1. CsO$_{3}$Br [R3m]: PBE volume 22 Å³ per atom